{"formula": "Si(100)-(2×1), with one H on each dimer atom", "case": "etch step (*Si)2(*SiH)SiH + HCl(g) → (*Si)2SiHCl + *SiH2 (HCl breaking the Si-Si dimer bond; biaxially strained by -2%), 1.14 nm² cell", "xc": "HSE06-D3(BJ)//r2SCAN+rVV10 with a ωB97M-V cluster correction", "remark": "r2SCAN+rVV10 missed its lab check on barriers", "activation barrier (from the adsorbed state) [eV]": 1.54, "transition-state energy (relative to the separated reactants) [eV]": 1.40, "reverse barrier [eV]": 2.37, "overall barrier (largest rise from any state to a later one) [eV]": 1.54}